{"compound": "titanium(IV) oxide (TiO2)", "space_group": "P42/nmc, #137", "system": "on the lattice of HfO2", "experiment": "unstrained TiO2 (phase not stated): band gap 3.2 eV", "method": "PBE", "calculated energy band gap [eV]": 1.72}
{"compound": "Sc2TeSe", "space_group": "P3m1", "system": "+1.6% biaxial strain in the (0001) plane", "method": "r²SCAN+D3(BJ)", "remark": "doubtful: the average over energy may be far from the value at the Fermi level itself, and can even change the other way", "density of states within about 0.4 eV of the Fermi energy [states/eV per atom]": 0.559}
{"compound": "hafnium metal (Hf)", "space_group": "Fm-3m, #225", "experiment": "Hf (phase not stated): bulk modulus 109 GPa (measurement temperature between 1 and 300 K)", "method": "optB88-vdW", "bulk modulus K [GPa]": 112}
{"compound": "LaLuGa2S6", "space_group": "P4/mmm, #123", "method": "PBEsol", "E_f [eV/atom]": -0.92}
{"compound": "Sr2ZrNbO6", "space_group": "P4/mmm, #123", "method": "MACE-MPA-0 (machine-learned potential)", "V/N [Å^3/atom]": 14.2}
{"compound": "Ca2MgPdZn", "space_group": "Imm2, #44", "method": "r2SCAN", "density of states within about 0.2 eV of the Fermi energy [states/eV per atom]": 0.545}
{"compound": "ordered Al0.5Ga0.5As0.5P0.5", "space_group": "Pmm2, #25", "system": "+2.4% biaxial strain in the (010) plane", "method": "r2SCAN", "longest As–neighbour distance in the first coordination sphere [angstrom]": 2.483, "strain perpendicular to the (010) plane [%]": -1.163}
{"compound": "V3Sb2Se3", "space_group": "P-62m, #189", "system": "+1.2% uniaxial strain along [0001]", "method": "PBEsol", "a-axis lattice constant [angstrom]": 7.152, "unit cell dimension c [angstrom]": 3.537, "density [g/cm³]": 6.711, "mean nearest-neighbour distance [angstrom]": 2.554, "distance from selenium to the closest atom in its first coordination shell [angstrom]": 2.461, "longest Se–neighbour distance in the first coordination sphere [angstrom]": 2.480}
{"compound": "ordered Ga0.5Al0.5Sb", "space_group": "P3m1, #156", "method": "HSE06@PBE", "calculated smallest valence-to-conduction band gap at the same k-point [eV]": 0.713}
{"compound": "Cs2ZrWCl6", "space_group": "P-3m1, #164", "method": "PET-MAD-S 1.6 (machine-learned potential)", "bulk modulus K [GPa]": 24}
{"compound": "ordered SnSe0.5Te0.5", "space_group": "R-3m, #166", "method": "PET-OMat-S (machine-learned potential)", "V/N [Å^3/atom]": 30.2}
{"compound": "HfCo3B2", "space_group": "P6/mmm, #191", "method": "PBE", "remark": "doubtful", "density of states within about 0.2 eV of the Fermi energy [states/eV per atom]": 0.413}
{"compound": "pyrochlore Hg2Nb2O7", "system": "+0.5% biaxial strain in the (001) plane", "method": "PBEsol", "V/N [Å^3/atom]": 13.0}
{"compound": "ScB5N6", "space_group": "Amm2, #38", "method": "PET-OMat-S (machine-learned potential)", "remark": "doubtful: it includes the strain energy of another functional's geometry", "E_f [eV/atom]": -0.81}
{"compound": "ordered Cd0.8Hg0.2Se", "space_group": "I-4, #82", "method": "HSE06@PBE", "calculated smallest valence-to-conduction band gap at the same k-point [eV]": 1.055}
{"compound": "hcp lanthanum metal", "system": "started as hcp", "experiment": "La (dhcp, P63/mmc): Debye temperature 142 K", "method": "PBEsol", "Debye characteristic temperature from elastic data [K]": 142.4}
{"compound": "MnCoPt", "space_group": "P3m1, #156", "method": "MACE-MPA-0 (machine-learned potential)", "remark": "doubtful", "Voigt–Reuss–Hill shear modulus [GPa]": 70.66, "E_Hill [GPa]": 185.6, "isotropic Poisson ratio (VRH)": 0.314, "vL (polycrystal) [km/s]": 4.515, "polycrystalline shear wave velocity [km/s]": 2.353, "Debye characteristic temperature from elastic data [K]": 330.0}
{"compound": "Sc2O2Se", "space_group": "I4/mmm", "system": "at 9 GPa", "method": "PBEsol", "a-axis lattice constant [angstrom]": 3.514, "unit cell dimension c [angstrom]": 10.88, "density [g/cm³]": 4.963, "mean nearest-neighbour distance [angstrom]": 2.229, "distance from scandium to the closest atom in its first coordination shell [angstrom]": 2.034, "longest Sc–neighbour distance in the first coordination sphere [angstrom]": 2.034}
{"compound": "ordered Na0.5Li2.5P", "space_group": "P3m1, #156", "system": "-2% biaxial strain in the (0001) plane", "method": "PBEsol", "a-axis lattice constant [angstrom]": 4.189, "unit cell dimension c [angstrom]": 8.108, "density [g/cm³]": 1.613, "mean nearest-neighbour distance [angstrom]": 2.490, "distance from sodium to the closest atom in its first coordination shell [angstrom]": 2.713, "longest Na–neighbour distance in the first coordination sphere [angstrom]": 2.929}
{"compound": "Ga3AsSb2", "space_group": "Imm2", "method": "PBE+D3", "V/N [Å^3/atom]": 27.3}
{"compound": "ScBiAlInO6", "space_group": "R3, #146", "method": "SevenNet-0 (machine-learned potential)", "elastic modulus C44 [GPa]": 34.76, "isotropic Poisson ratio (VRH)": 0.308, "vL (polycrystal) [km/s]": 5.601, "polycrystalline shear wave velocity [km/s]": 2.951, "Debye characteristic temperature from elastic data [K]": 411.1}
{"compound": "WS2", "system": "sheet, +1.6% uniaxial strain in its plane, at right angles to a shortest lattice vector", "method": "Stillinger-Weber (force field)", "remark": "without LO-TO splitting", "highest optical phonon frequency at Γ [cm^-1]": 486}
{"compound": "rock-salt TaC", "space_group": "Fm-3m", "system": "+2% uniaxial strain along [111], other dimensions held", "method": "rev-vdW-DF2", "density of states within about 0.2 eV of the Fermi energy [states/eV per atom]": 0.328, "average Fermi velocity [10⁵ m/s]": 9.236, "energy difference ΔE with respect to the unstrained lattice [meV per atom]": 7.163, "applied uniaxial stress (σ > 0 for tension) [GPa]": 10.49}
{"compound": "W3NbS4Te4", "space_group": "Pm, #6", "method": "vdW-DF-C09", "remark": "doubtful: it includes the strain energy of another functional's geometry", "E_f [eV/atom]": -0.54}